Task: estimate the LAK on r2SCAN geometries result for an H atom (of a hydroxyl; nearest O at 0.978 and 1.92 Å; its O has Zn at 2.02 Å (which has 4 O), Zn at 2.12 Å (4 O), In at 2.15 Å (5 O)) at interstitial H (charge +1; as a hydroxyl; nearest metals Zn at 2.3 Å, Zn at 2.4 Å, In at 2.6 Å, Zn at 2.7 Å and Ga at 2.9 Å) in reduced-density amorphous InGaZnO4 (ρ = 4.75 g cm⁻³) (remark: such values missed their lab check, which had only other elements; a learned potential made the glass).
Answer: ²H quadrupole coupling constant C_Q 0.254 MHz and asymmetry parameter η of the electric field gradient tensor 0.08

Q: What does HSE06 on r2SCAN geometries give for an H atom (neighbours Zn at 1.61 Å (which has 3 O), In at 2.11 Å (5 O); nearest O at 2.42 and 2.65 Å) at interstitial H (charge -1; as H on metal; nearest metals Zn at 1.6 Å, In at 2.1 Å, Ga at 2.7 Å, In at 2.8 Å and In at 3.3 Å) in amorphous oxide with a metal composition of In:Ga:Zn = 2:2:1 (remark: such values missed their lab check, which had only other elements; a learned potential made the glass; usually not the lowest form at this charge; includes a lasting rearrangement of the glass)?
A: The ²H quadrupole coupling constant C_Q is 0.060 MHz and the asymmetry parameter η of the electric field gradient tensor is 0.30.

Task: estimate the LAK on r2SCAN geometries result for an H atom (of a hydroxyl; nearest O at 0.980 and 2.00 Å; its O has Zn at 1.94 Å (which has 4 O), In at 2.23 Å (6 O), Ga at 2.33 Å (5 O)) at interstitial H (charge -1; as a hydroxyl; nearest metals Zn at 2.5 Å, Ga at 2.9 Å, In at 2.9 Å, Ga at 2.9 Å and In at 3.0 Å) in amorphous oxide with a metal composition of In:Ga:Zn = 3:1:2 (remark: such values missed their lab check, which had only other elements; a learned potential made the glass; it may ionize in a larger cell; metals trap two of the electrons, and in HSE06 such forms are almost never as stable as charge +1).
Answer: ²H quadrupole coupling constant C_Q 0.251 MHz and asymmetry parameter η of the electric field gradient tensor 0.01

Q: What does HSE06 on r2SCAN geometries give for an H atom (of a hydroxyl; nearest O at 0.981 and 2.04 Å; its O has In at 2.15 Å (which has 5 O), In at 2.25 Å (5 O), In at 2.35 Å (4 O)) at interstitial H (charge -1; as a hydroxyl; nearest metals In at 2.5 Å, In at 2.7 Å, Zn at 2.7 Å, In at 2.8 Å and Ga at 3.0 Å) in amorphous In-Ga-Zn oxide (In:Ga:Zn = 2:1:1) (remark: such values missed their lab check, which had only other elements; a learned potential made the glass; metals trap two of the electrons, and in HSE06 such forms are almost never as stable as charge +1; includes a lasting rearrangement of the glass)?
A: The ²H quadrupole coupling constant C_Q is 0.250 MHz and the asymmetry parameter η of the electric field gradient tensor is 0.06.